HSE06 gives the complex formed by Zn incorporated on the In sublattice and Mg incorporated on the In sublattice in cubic In2O3 (charge -1, spin 1/2, on the In site with 6 O at a mean 2.18 Å and the In site with 6 O at a mean 2.19 Å, about C1 symmetry, nucleus: Mg with 6 O at 2.10 to 2.18 Å, part of the defect, 2.18 Å from the atom with the most spin) (remark: this charge is never the stable one; the isotropic part lacks core polarization) a principal ²⁵Mg hyperfine value (smallest in size) of 1.55 MHz, a principal ²⁵Mg hyperfine value (middle in size) of 2.29 MHz and a principal ²⁵Mg hyperfine value (largest in size) of 2.30 MHz.